Computed values

Within HSE06 ΔSCF on r²SCAN geometries, Be_Ga–Te_As in cubic gallium monoarsenide (charge 0, atom: Te with 1 Be at 2.51 Å and 3 Ga at 2.67 Å, part of the defect) (remark: such values missed their lab check, which had only other elements; one k-point can split like atoms by about 0.3 eV) is found to have a core-level Te 3d binding-energy shift (relative to Te on As's site at charge +1) of -0.35 eV.
Within PBEsol ΔSCF on r²SCAN geometries, a vacancy of Cd in zinc-blende CdTe in F-43m (charge -2, atom: Te with 3 Cd at 2.78 Å, 2.6 Å from the defect) (remark: such values missed their lab check, which had only other elements) is found to have a core-level Te 3d binding-energy shift (relative to the perfect crystal) of -0.88 eV.